First-principles data

At the r2SCAN meta-GGA level, BaPuTiO6 in P-31c shows a size of the spin moment per plutonium atom with spin-orbit interaction included of 1.84 μ_B and a total spin magnetic moment with spin-orbit coupling of 1.81 μB per formula unit.
At the r2SCAN+rVV10 level, AgAuBr3 in P-1 shows a product of resistivity and electron mean free path along the least favourable axis of 768 ×10⁻¹⁶ Ω m².